Computed values

Task: estimate the SevenNet-l3i5 (machine-learned potential) result for alpha-TeO2 (-1% (110) biaxial strain).
Answer: strain energy 1.016 meV/atom and direction-averaged in-plane stress σip (positive for tension) -1.081 GPa

Task: estimate the DFT (PBEsol) result for CaGaAlSe2S2 (space group P21) (-0.8% biaxial strain in the (010) plane).
Answer: strain energy 1.024 meV/atom and direction-averaged in-plane stress σip (positive for tension) -0.849 GPa